HISS+SOC run on tetragonal TaNb2W3 (P4/mmm), (110) surface plane, 6.8 Å thick layer finished: electronic density of states near the Fermi level (within about 0.2 eV) = 0.655 states/eV per atom
vdW-DF3-opt2 run on trigonal NaIrS2 (P-3m1) finished: bulk elastic modulus = 78 GPa